Calculated properties

Formula	Case	Theory	Remark	Result
amorphous InGaZnO4 (a-InGaZnO4)	In atom (neighbours O at 2.05, 2.12, 2.14, 2.28 and 2.36 Å; H at 1.99 Å; nearest metal Zn at 2.94 Å; 1.99 Å from the defect) at an O vacancy holding one H (charge 0; as H on metal; the missing O was bonded to 3 In and 1 Zn; nearest metals Zn at 1.8 Å, In at 2.2 Å, In at 2.4 Å, In at 2.4 Å and Ga at 3.7 Å)	LAK on r²SCAN geometries	not checked against measurements; a learned potential made the glass; it may ionize in a larger cell; the isotropic part lacks core polarization; this form is never the stable one in HSE06	isotropic hyperfine constant A_iso of ¹¹⁵In 551 MHz; principal hyperfine parameter Aii of ¹¹⁵In (smallest in magnitude) 528 MHz; ¹¹⁵In HFCC (intermediate-magnitude principal component) 529 MHz; largest-magnitude principal value of the ¹¹⁵In hyperfine tensor 595 MHz
amorphous In-Ga-Zn-O (In:Ga:Zn = 1:3:6)	In atom (neighbours O at 2.04, 2.08, 2.17, 2.20 and 2.25 Å; nearest metal Ga at 3.11 Å; 2.75 Å from the defect) at an O vacancy holding one H (charge 0; as H on metal; the missing O was bonded to 1 In, 2 Ga and 1 Zn; nearest metals Zn at 1.7 Å, Ga at 1.9 Å, Ga at 2.3 Å, In at 2.7 Å and Ga at 3.2 Å)	HSE06 on r²SCAN geometries	not checked against measurements; a learned potential made the glass; it may ionize in a larger cell; this method's Ga and In couplings were 30 to 70% too small in two measured radicals; the isotropic part lacks core polarization; this form is never the stable one in HSE06	isotropic hyperfine constant A_iso of ¹¹⁵In 191 MHz; principal hyperfine parameter Aii of ¹¹⁵In (smallest in magnitude) 189 MHz; ¹¹⁵In HFCC (intermediate-magnitude principal component) 190 MHz; largest-magnitude principal value of the ¹¹⁵In hyperfine tensor 194 MHz
a-In-Zn-O (cation ratio In:Zn = 5:1)	In atom (neighbours O at 2.03, 2.04, 2.04 and 2.08 Å; H at 2.20 Å; nearest metal Zn at 3.08 Å; 2.2 Å from the defect) at interstitial H (charge 0; as H on metal; nearest metals Zn at 1.8 Å, In at 2.2 Å, In at 2.8 Å, In at 3.0 Å and Zn at 3.1 Å)	HSE06 on r²SCAN geometries	a learned potential made the glass; the structure isn't a minimum in HSE06; this method's Ga and In couplings were 30 to 70% too small in two measured radicals; the isotropic part lacks core polarization; this form is never the stable one in HSE06	isotropic hyperfine constant A_iso of ¹¹⁵In -258 MHz; principal hyperfine parameter Aii of ¹¹⁵In (smallest in magnitude) -248 MHz; ¹¹⁵In HFCC (intermediate-magnitude principal component) -257 MHz; largest-magnitude principal value of the ¹¹⁵In hyperfine tensor -269 MHz
amorphous In-Ga-Zn-O (In:Ga:Zn = 1:4:1)	In atom (neighbours O at 2.02, 2.05, 2.10, 2.13 and 2.59 Å; nearest metal Ga at 3.15 Å; 7.07 Å from the defect) at an O vacancy holding one H (charge 0; as H on metal; the missing O was bonded to 1 In, 1 Ga and 1 Zn; nearest metals Zn at 2.3 Å, Ga at 2.4 Å, In at 2.6 Å, Ga at 2.9 Å and Zn at 3.1 Å)	HSE06 on r²SCAN geometries	not checked against measurements; a learned potential made the glass; this method's Ga and In couplings were 30 to 70% too small in two measured radicals; the isotropic part lacks core polarization; this form is never the stable one in HSE06	isotropic hyperfine constant A_iso of ¹¹⁵In 53.3 MHz; principal hyperfine parameter Aii of ¹¹⁵In (smallest in magnitude) 52.1 MHz; ¹¹⁵In HFCC (intermediate-magnitude principal component) 52.5 MHz; largest-magnitude principal value of the ¹¹⁵In hyperfine tensor 55.2 MHz
amorphous In-Ga-Zn-O (In:Ga:Zn = 3:1:1)	metal with the most spin at an O vacancy holding one H (charge 0; with one electron trapped on metals)	r2SCAN meta-GGA	not checked against measurements; a learned potential made the glass; this method's Ga and In couplings were 30 to 70% too small in two measured radicals; the isotropic part lacks core polarization; such forms are almost never the stable ones; most sites may ionize in a larger cell; some sites have a separate and much higher structure than the next lower charge's	A_iso for ¹¹⁵In (mean, 8 In sites) 3577 MHz; minimum ¹¹⁵In a_iso across the 8 sites where that metal is indium 2263 MHz; Fermi-contact term of the ¹¹⁵In hyperfine interaction (highest value among 8 sites where that atom is In) 4535 MHz; 1σ spread of ¹¹⁵In A_iso over 8 sites where that metal is In 1015 MHz
amorphous In-Ga oxide (In:Ga = 1:5)	In atom (neighbours O at 2.08, 2.09, 2.15, 2.23, 2.38 and 2.40 Å; nearest metal Ga at 2.96 Å; 6.86 Å from the defect) at an O vacancy holding one H (charge 0; as H on metal; the missing O was bonded to 3 Ga; nearest metals Ga at 2.1 Å, Ga at 2.3 Å, Ga at 2.5 Å, Ga at 3.2 Å and In at 3.4 Å)	LAK on r²SCAN geometries	not checked against measurements; a learned potential made the glass; the isotropic part lacks core polarization; this form is never the stable one in HSE06	isotropic hyperfine constant A_iso of ¹¹⁵In 41.7 MHz; principal hyperfine parameter Aii of ¹¹⁵In (smallest in magnitude) 41.1 MHz; ¹¹⁵In HFCC (intermediate-magnitude principal component) 41.2 MHz; largest-magnitude principal value of the ¹¹⁵In hyperfine tensor 43.0 MHz